{"formula": "gas-phase proton-transfer reaction W(NH₂)Br₄ + NH₃ → W(NH₂)₂Br₃ + HBr", "xc": "CCSD(T)//ωB97X-D3(BJ)", "remark": "the same calculation in ωB97M-V missed its lab check on transition metals' reaction enthalpies; strong spin-orbit coupling is left out", "reaction enthalpy ΔHr (298 K) [kJ mol⁻¹]": 11.4}
{"formula": "adlayer of TiCp on Si/Ti-terminated Ti5Si3(0001)", "case": "1.44 nm² cell", "xc": "optB88-vdW//rev-vdW-DF2", "remark": "not checked against measurements", "ΔEf per adsorbate at 2.1 nm^-2 vs. Ti(s), CH₄(g), H₂(g), mean [eV]": 3.16, "ΔEf per adsorbate at 3.5 nm^-2 vs. Ti(s), CH₄(g), H₂(g), mean [eV]": 3.68}
{"formula": "clean Cu(100) single-crystal surface", "case": "ordered monolayer of the phosphonic acid C11H23O3P (R-PO(OH)2 → RPO3H* + ½ H2, R = undec-10-enyl), 5.26 molecules per nm², 2 per cell", "xc": "r2SCAN+rVV10 on rev-vdW-DF2 geometries", "remark": "not checked against measurements", "substrate work function before coating [eV]": 4.66}
{"formula": "α-Al2O3", "sg": "R-3c", "case": "Ge on Al's site next to Si on Al's site, in its lowest form at each charge", "xc": "DD-r2SCAN", "remark": "not checked against measurements", "(0/2-) thermodynamic transition level above the valence band edge [eV]": 7.87, "pressure coefficient of the (0/-2) transition level relative to the valence band maximum [meV/GPa]": 47, "d[EC − ε(0/-2)]/dP [meV/GPa]": 3}
{"formula": "GaN", "case": "nearest-neighbor Sn_{Ga}–Nᵢ pair, charge 0, C1 but nearly Cs symmetry, local vibrational mode: the highest of 4", "xc": "PBEsol at r2SCAN's lattice", "ν_harm [cm^-1]": 969}
{"formula": "metathesis reaction HfHCl₃ + SiH₄ → HfH₂Cl₂ + SiH₃Cl in the gas phase", "xc": "transition-state theory with Eckart tunneling on PBE0-D3(BJ)//ωB97X-D3(BJ)", "remark": "not checked against measurements", "log₁₀ of the rate coefficient in cm³ molecule⁻¹ s⁻¹ at 100 °C in the high-pressure limit": -27.0, "log₁₀ of the rate coefficient in cm³ molecule⁻¹ s⁻¹ at 200 °C in the high-pressure limit": -24.1, "log₁₀ of the rate coefficient in cm³ molecule⁻¹ s⁻¹ at 300 °C in the high-pressure limit": -22.3, "log₁₀ of the rate coefficient in cm³ molecule⁻¹ s⁻¹ at 400 °C in the high-pressure limit": -20.9}
{"formula": "a single Cr adatom at an A step (with a square microfacet) of Au(111)", "xc": "transition-state theory on r2SCAN+rVV10", "remark": "this method missed its lab check on barriers; the prefactor is assumed, and may be tenfold off", "kex,down per path (T = 25 °C) [s⁻¹]": 5.8e+09, "kex,down per path (T = 100 °C) [s⁻¹]": 1.7e+10, "kex,down per path (T = 250 °C) [s⁻¹]": 5.8e+10}
{"formula": "bilayer of PtSSe (S-Pt-Se from the bottom) on HfS₂ in AbC BaC stacking", "case": "sites lettered from the bottom, anions in capitals, strained to a common lattice", "xc": "r2SCAN+rVV10", "remark": "not checked against measurements", "valence band maximum with respect to the top-side vacuum level, at 0.25 of the Γ→K distance [eV]": -5.713, "fraction of the VBM probability density in layer 1 from the bottom [%]": 16, "fraction of the VBM probability density in layer 2 from the bottom [%]": 84, "M-point conduction-band minimum (CBM) measured from the upper-surface vacuum level [eV]": -4.584, "CBM weight on layer 1 from the bottom [%]": 99, "CBM weight on layer 2 from the bottom [%]": 1}
{"formula": "bixbyite Sc₂O₃", "case": "interstitial K diffusion, path: the lowest for long-range travel, charge +1", "xc": "HSE06", "remark": "a rival form or path lies close; not checked against measurements", "pressure derivative of the migration barrier, dE_m/dP [Å3]": 5.6, "minimum ∂Em/∂ε_biax over orientations, (001) plane, tensile strain positive [meV/%]": -174, "dE_m/dε for in-plane biaxial strain, (001) plane (ε > 0 in tension, max. over orientations) [meV/%]": 12, "(∂Em/∂ε)_min over orientations, uniaxial stress along [110], tension positive [meV/%]": -96, "max. dE_m/dε over orientations (uniaxial stress ∥ [110], tensile ε > 0) [meV/%]": 31}
{"formula": "Ga₂O₃ in the amorphous state", "case": "O atom (bonded to 2 Ga; 3.98 Å from the defect) at an O vacancy with one H 3.0 Å away (charge -1; as H on metal; the missing O was bonded to 3 Ga; the metals nearest to the vacant site are Ga at 1.5 Å, Ga at 1.8 Å, Ga at 2.3 Å, Ga at 3.2 Å and Ga at 3.5 Å)", "xc": "r2SCAN", "remark": "not checked against measurements; a learned potential made the glass; metals trap two of the electrons; without the cell's charged background, about 0.2 eV higher per unit of positive charge; with the core hole its sign may differ", "O 1s binding energy shift without final-state effects, relative to the O average in the defect-free film [eV]": -1.08, "initial-state ΔBE(O 1s) vs. the same atom without the defect [eV]": 0.01}
{"formula": "O vacancy near the interface of ZrO₂ on SiO₂ on Si(001)", "case": "0.8 Å into the amorphous SiO2 from interface 3, the second interface of SiO2 with ZrO2, at a site bonded to 1 Si + 2 Zr, Fermi level at the VBM of Si, against O2 molecules", "xc": "HSE06", "remark": "one site in one model; a nearby site is lower; a lower state of another sort isn't counted; not checked against measurements", "formation energy (q = 0) [eV]": 5.97}
{"formula": "added fluorine atom in amorphous Ti₃₅Si₂₂N₄₃", "case": "mean over cells, no tunneling", "xc": "RPBE + harmonic transition-state theory on rescaled r2SCAN geometries and vibrations", "remark": "not checked against measurements; the glass itself settled at a site, which makes this unsure; a site's energy may be too low, if the glass itself settled; a most stable site has a host atom moved to another place, and a lower one may have been missed; for H in metallic glasses such barriers are mostly above the measured ones; a learned potential made the glass; may be off by several orders of magnitude", "diffusion coefficient at 25 °C as log₁₀(D/(m²/s))": -47.5}